When tetragonal ordered ZrIrCuAl₀.₅Ga₀.₅ (P-4m2, no. 115) is calculated with MACE-MPA-0 (machine-learned potential) (remark: doubtful: this method may have relaxed the cell to another structure than the given one), the ZrIrCuAl–ZrIrCuGa mixing energy (F-43m endmembers as reference) is -5.713 meV per atom.